MgBe2P2 (space group P-3m1, #164), (11-20) facet, film thickness 5.4 Å by WC → ionization energy 5.09 eV